## K3Au5Pb (Imma), r2SCAN structure, axes a < c < b
r2SCAN + Boltzmann transport with a constant mean free path results
remark: this method missed its lab check; a component's sign depends on the scattering that is assumed; so anisotropic that a polycrystal's value can lie far from the mean
ordinary Hall coefficient R$_0$ at 295 K in a weak field parallel to a (negative for electron-like carriers): -45.2 ×10⁻¹⁰ m³/C
295 K ordinary Hall coeff. (low field, B along b, − for electrons, + for holes): -6.08 ×10⁻¹⁰ m³/C
low-field ordinary Hall coefficient R$_H$ at 295 K for B ∥ c: -31.5 ×10⁻¹⁰ m³/C
direction-averaged ordinary low-field Hall coefficient R$_H$ at 295 K (negative for electrons): -27.6 ×10⁻¹⁰ m³/C

## AgHf (P4/nmm, tetragonal), r2SCAN structure
LAK + Boltzmann transport with a constant relaxation time results
remark: the same calculation in r2SCAN missed its lab check on Hall coefficients for a constant mean free path; a component's sign depends on the scattering that is assumed
ordinary Hall coefficient R$_0$ at 295 K in a weak field parallel to a (negative for electron-like carriers): -0.879 ×10⁻¹⁰ m³/C
low-field ordinary Hall coefficient R$_H$ at 295 K for B ∥ c: 1.68 ×10⁻¹⁰ m³/C
direction-averaged ordinary low-field Hall coefficient R$_H$ at 295 K (negative for electrons): -0.026 ×10⁻¹⁰ m³/C

## GaK (Pnma, orthorhombic), r2SCAN structure, axes b < c < a
r2SCAN + Boltzmann transport with a constant relaxation time results
remark: this method missed its lab check on Hall coefficients for a constant mean free path; the mean Hall coefficient's sign depends on the scattering that is assumed; may not be converged; so anisotropic that a polycrystal's value can lie far from the mean; numerically unsure, as it hardly conducts in one direction
ordinary Hall coefficient R$_0$ at 295 K in a weak field parallel to a (negative for electron-like carriers): 28.3 ×10⁻¹⁰ m³/C
295 K ordinary Hall coeff. (low field, B along b, − for electrons, + for holes): -28.4 ×10⁻¹⁰ m³/C
low-field ordinary Hall coefficient R$_H$ at 295 K for B ∥ c: 25.3 ×10⁻¹⁰ m³/C
direction-averaged ordinary low-field Hall coefficient R$_H$ at 295 K (negative for electrons): 8.39 ×10⁻¹⁰ m³/C

## Tl (Fm-3m, cubic), r2SCAN structure
PBEsol + Boltzmann transport with a constant mean free path results
remark: the same calculation in r2SCAN missed its lab check; the lattice has imaginary phonons at 295 K in one or more functionals
295 K ordinary Hall coeff. (low field, − for electrons, + for holes): 0.936 ×10⁻¹⁰ m³/C

## hexagonal TiBaSe$_3$, r2SCAN structure
r2SCAN + Boltzmann transport with a constant relaxation time results
remark: this method missed its lab check on Hall coefficients for a constant mean free path; without dispersion, so weakly bound layers or chains may lie too far apart; so anisotropic that a polycrystal's value can lie far from the mean
ordinary Hall coefficient R$_0$ at 295 K in a weak field parallel to a (negative for electron-like carriers): -14.3 ×10⁻¹⁰ m³/C
low-field ordinary Hall coefficient R$_H$ at 295 K for B ∥ c: 124 ×10⁻¹⁰ m³/C
direction-averaged ordinary low-field Hall coefficient R$_H$ at 295 K (negative for electrons): 31.7 ×10⁻¹⁰ m³/C

## Ga$_4$Ti$_2$Zr (I4/mmm, tetragonal), r2SCAN structure
HSE06 + Boltzmann transport with a constant mean free path results
remark: the same calculation in r2SCAN missed its lab check; so anisotropic that a polycrystal's value can lie far from the mean
ordinary Hall coefficient R$_0$ at 295 K in a weak field parallel to a (negative for electron-like carriers): 3.10 ×10⁻¹⁰ m³/C
low-field ordinary Hall coefficient R$_H$ at 295 K for B ∥ c: 2.90 ×10⁻¹⁰ m³/C
direction-averaged ordinary low-field Hall coefficient R$_H$ at 295 K (negative for electrons): 3.03 ×10⁻¹⁰ m³/C

## InNi$_2$Ti$_2$ (P4$_2$/mnm, tetragonal), r2SCAN structure
r2SCAN + Boltzmann transport with a constant mean free path results
remark: this method missed its lab check; so anisotropic that a polycrystal's value can lie far from the mean
ordinary Hall coefficient R$_0$ at 295 K in a weak field parallel to a (negative for electron-like carriers): 4.56 ×10⁻¹⁰ m³/C
low-field ordinary Hall coefficient R$_H$ at 295 K for B ∥ c: 6.58 ×10⁻¹⁰ m³/C
direction-averaged ordinary low-field Hall coefficient R$_H$ at 295 K (negative for electrons): 5.24 ×10⁻¹⁰ m³/C

## D019 YAl$_3$, r2SCAN structure
PBEsol + Boltzmann transport with a constant mean free path results
remark: the same calculation in r2SCAN missed its lab check; so anisotropic that a polycrystal's value can lie far from the mean
ordinary Hall coefficient R$_0$ at 295 K in a weak field parallel to a (negative for electron-like carriers): 2.60 ×10⁻¹⁰ m³/C
low-field ordinary Hall coefficient R$_H$ at 295 K for B ∥ c: -0.654 ×10⁻¹⁰ m³/C
direction-averaged ordinary low-field Hall coefficient R$_H$ at 295 K (negative for electrons): 1.51 ×10⁻¹⁰ m³/C

## CaNiGe (P4/nmm), r2SCAN structure
HSE06 + Boltzmann transport with a constant relaxation time results
remark: the same calculation in r2SCAN missed its lab check on Hall coefficients for a constant mean free path; so anisotropic that a polycrystal's value can lie far from the mean
ordinary Hall coefficient R$_0$ at 295 K in a weak field parallel to a (negative for electron-like carriers): 1.33 ×10⁻¹⁰ m³/C
low-field ordinary Hall coefficient R$_H$ at 295 K for B ∥ c: 1.74 ×10⁻¹⁰ m³/C
direction-averaged ordinary low-field Hall coefficient R$_H$ at 295 K (negative for electrons): 1.47 ×10⁻¹⁰ m³/C

## I (Immm, orthorhombic), r2SCAN structure, axes a < b < c
PBEsol + Boltzmann transport with a constant mean free path results
remark: the same calculation in r2SCAN missed its lab check; without dispersion, so weakly bound layers or chains may lie too far apart; the lattice has imaginary phonons at 295 K in one or more functionals; a component's sign depends on the scattering that is assumed; so anisotropic that a polycrystal's value can lie far from the mean; numerically unsure, as it hardly conducts in one direction
ordinary Hall coefficient R$_0$ at 295 K in a weak field parallel to a (negative for electron-like carriers): 14.1 ×10⁻¹⁰ m³/C
295 K ordinary Hall coeff. (low field, B along b, − for electrons, + for holes): 5.83 ×10⁻¹⁰ m³/C
low-field ordinary Hall coefficient R$_H$ at 295 K for B ∥ c: 2.36 ×10⁻¹⁰ m³/C
direction-averaged ordinary low-field Hall coefficient R$_H$ at 295 K (negative for electrons): 7.44 ×10⁻¹⁰ m³/C

## YAu2Si2 (I4/mmm), r2SCAN structure
r2SCAN + Boltzmann transport with a constant relaxation time results
remark: this method missed its lab check on Hall coefficients for a constant mean free path
ordinary Hall coefficient R$_0$ at 295 K in a weak field parallel to a (negative for electron-like carriers): 1.90 ×10⁻¹⁰ m³/C
low-field ordinary Hall coefficient R$_H$ at 295 K for B ∥ c: 0.779 ×10⁻¹⁰ m³/C
direction-averaged ordinary low-field Hall coefficient R$_H$ at 295 K (negative for electrons): 1.52 ×10⁻¹⁰ m³/C

## Ta$_2$Si (I4/mcm, tetragonal), r2SCAN structure
PBEsol + Boltzmann transport with a constant mean free path results
remark: the same calculation in r2SCAN missed its lab check
ordinary Hall coefficient R$_0$ at 295 K in a weak field parallel to a (negative for electron-like carriers): -1.66 ×10⁻¹⁰ m³/C
low-field ordinary Hall coefficient R$_H$ at 295 K for B ∥ c: -7.83 ×10⁻¹⁰ m³/C
direction-averaged ordinary low-field Hall coefficient R$_H$ at 295 K (negative for electrons): -3.72 ×10⁻¹⁰ m³/C

## Ag$_3$O (P-31m, trigonal), r2SCAN structure
r2SCAN with spin–orbit coupling + Boltzmann transport with a constant relaxation time results
remark: the same calculation in r2SCAN missed its lab check on Hall coefficients for a constant mean free path; it has a gap, or nearly one, in some functional, so may be no metal; a component's sign depends on the scattering that is assumed
ordinary Hall coefficient R$_0$ at 295 K in a weak field parallel to a (negative for electron-like carriers): -54.3 ×10⁻¹⁰ m³/C
low-field ordinary Hall coefficient R$_H$ at 295 K for B ∥ c: -12.1 ×10⁻¹⁰ m³/C
direction-averaged ordinary low-field Hall coefficient R$_H$ at 295 K (negative for electrons): -40.2 ×10⁻¹⁰ m³/C

## rock-salt LuBi (Fm-3m), r2SCAN structure
PBEsol + Boltzmann transport with a constant relaxation time results
remark: the same calculation in r2SCAN missed its lab check on Hall coefficients for a constant mean free path; without dispersion, so weakly bound layers or chains may lie too far apart; the mean Hall coefficient's sign depends on the scattering that is assumed
295 K ordinary Hall coeff. (low field, − for electrons, + for holes): 10.8 ×10⁻¹⁰ m³/C

## pyrite-type RhTe$_2$, r2SCAN structure
r2SCAN + Boltzmann transport with a constant relaxation time results
remark: this method missed its lab check on Hall coefficients for a constant mean free path
295 K ordinary Hall coeff. (low field, − for electrons, + for holes): -3.10 ×10⁻¹⁰ m³/C

## D022-Ga$_3$Ti, r2SCAN structure
HSE06 + Boltzmann transport with a constant mean free path results
remark: the same calculation in r2SCAN missed its lab check; a component's sign depends on the scattering that is assumed
ordinary Hall coefficient R$_0$ at 295 K in a weak field parallel to a (negative for electron-like carriers): 2.01 ×10⁻¹⁰ m³/C
low-field ordinary Hall coefficient R$_H$ at 295 K for B ∥ c: 2.67 ×10⁻¹⁰ m³/C
direction-averaged ordinary low-field Hall coefficient R$_H$ at 295 K (negative for electrons): 2.23 ×10⁻¹⁰ m³/C

## Ti2InC (P63/mmc), r2SCAN structure
HSE06 + Boltzmann transport with a constant relaxation time results
remark: the same calculation in r2SCAN missed its lab check on Hall coefficients for a constant mean free path; the mean Hall coefficient's sign depends on the scattering that is assumed; so anisotropic that a polycrystal's value can lie far from the mean
ordinary Hall coefficient R$_0$ at 295 K in a weak field parallel to a (negative for electron-like carriers): -7.57 ×10⁻¹⁰ m³/C
low-field ordinary Hall coefficient R$_H$ at 295 K for B ∥ c: 1.35 ×10⁻¹⁰ m³/C
direction-averaged ordinary low-field Hall coefficient R$_H$ at 295 K (negative for electrons): -4.59 ×10⁻¹⁰ m³/C

## PbSc$_3$C (Pm-3m, cubic), r2SCAN structure
r2SCAN with spin–orbit coupling + Boltzmann transport with a constant relaxation time results
remark: the same calculation in r2SCAN missed its lab check on Hall coefficients for a constant mean free path
295 K ordinary Hall coeff. (low field, − for electrons, + for holes): -4.30 ×10⁻¹⁰ m³/C

## Os$_2$Hf (P6$_3$/mmc, hexagonal), r2SCAN structure
LAK + Boltzmann transport with a constant mean free path results
remark: the same calculation in r2SCAN missed its lab check
ordinary Hall coefficient R$_0$ at 295 K in a weak field parallel to a (negative for electron-like carriers): -0.255 ×10⁻¹⁰ m³/C
low-field ordinary Hall coefficient R$_H$ at 295 K for B ∥ c: -4.67 ×10⁻¹⁰ m³/C
direction-averaged ordinary low-field Hall coefficient R$_H$ at 295 K (negative for electrons): -1.73 ×10⁻¹⁰ m³/C

## In$_4$Rb (I4/mmm, tetragonal), r2SCAN structure
r2SCAN + Boltzmann transport with a constant relaxation time results
remark: this method missed its lab check on Hall coefficients for a constant mean free path; a component's sign depends on the scattering that is assumed; so anisotropic that a polycrystal's value can lie far from the mean
ordinary Hall coefficient R$_0$ at 295 K in a weak field parallel to a (negative for electron-like carriers): -1.03 ×10⁻¹⁰ m³/C
low-field ordinary Hall coefficient R$_H$ at 295 K for B ∥ c: 2.06 ×10⁻¹⁰ m³/C
direction-averaged ordinary low-field Hall coefficient R$_H$ at 295 K (negative for electrons): -0.003 ×10⁻¹⁰ m³/C

## NiGa5 (I4/mcm), r2SCAN structure
LAK + Boltzmann transport with a constant mean free path results
remark: the same calculation in r2SCAN missed its lab check; the mean Hall coefficient's sign depends on the scattering that is assumed; so anisotropic that a polycrystal's value can lie far from the mean
ordinary Hall coefficient R$_0$ at 295 K in a weak field parallel to a (negative for electron-like carriers): -0.323 ×10⁻¹⁰ m³/C
low-field ordinary Hall coefficient R$_H$ at 295 K for B ∥ c: -7.09 ×10⁻¹⁰ m³/C
direction-averaged ordinary low-field Hall coefficient R$_H$ at 295 K (negative for electrons): -2.58 ×10⁻¹⁰ m³/C

## tetragonal PdO
RPBE + Boltzmann transport with electron-phonon scattering results
remark: the same calculation in r2SCAN missed its lab check on Hall coefficients for a constant mean free path; it has a gap, or nearly one, in some functional, so may be no metal
ordinary Hall coefficient R$_0$ at 295 K in a weak field parallel to a (negative for electron-like carriers): -2.44 ×10⁻¹⁰ m³/C
low-field ordinary Hall coefficient R$_H$ at 295 K for B ∥ c: 31.7 ×10⁻¹⁰ m³/C
direction-averaged ordinary low-field Hall coefficient R$_H$ at 295 K (negative for electrons): 8.93 ×10⁻¹⁰ m³/C
phonon-limited Hall mobility at 295 K from direction-averaged transport coefficients: 35 cm2/V·s

## AlTi$_3$C (Pm-3m, cubic), r2SCAN structure
HSE06 + Boltzmann transport with a constant relaxation time results
remark: the same calculation in r2SCAN missed its lab check on Hall coefficients for a constant mean free path; the lattice has imaginary phonons at 295 K in one or more functionals
295 K ordinary Hall coeff. (low field, − for electrons, + for holes): 2.04 ×10⁻¹⁰ m³/C

## Ru$_3$La$_2$Ge$_5$ (Ibam, orthorhombic), r2SCAN structure, axes c < a < b
r2SCAN with spin–orbit coupling + Boltzmann transport with a constant mean free path results
remark: the same calculation in r2SCAN missed its lab check; so anisotropic that a polycrystal's value can lie far from the mean
ordinary Hall coefficient R$_0$ at 295 K in a weak field parallel to a (negative for electron-like carriers): 5.47 ×10⁻¹⁰ m³/C
295 K ordinary Hall coeff. (low field, B along b, − for electrons, + for holes): 64.5 ×10⁻¹⁰ m³/C
low-field ordinary Hall coefficient R$_H$ at 295 K for B ∥ c: 0.653 ×10⁻¹⁰ m³/C
direction-averaged ordinary low-field Hall coefficient R$_H$ at 295 K (negative for electrons): 23.5 ×10⁻¹⁰ m³/C